| formula | symmetry | case | functional | remark | E$_{form}$ [eV] |
|---|---|---|---|---|---|
| RaSrBr4 | R-3m | neutral Br vacancy (4-fold site), 24-atom cell, from the pure elements | r²SCAN | - | 4.42 |
| Al$_5$As$_4$GaP$_2$ | No. 156 | neutral vacant Al site (site 2 of 5), supercell size: 48 atoms, reference: pure elements | r2SCAN+D3(BJ)-ATM | doubtful | 4.34 |